CuHfMn2 (P4/mmm) by PBEsol+SOC → net magnetization 1.16 Bohr magnetons per atom
RuFe2AlC (P4/mmm), spins 120° spiral by DFT-LDA → net magnetization 0.00 Bohr magnetons per atom